First-principles data

HSE06 run on Na2TiN2 (P-3m1) finished: theoretical band gap E_g = 0.00 eV
HSE06 run on Ba2HfSe4 (P21/m, #11), +1.12% [100]/[010] shear strain finished: theoretical band gap E_g = 3.00 eV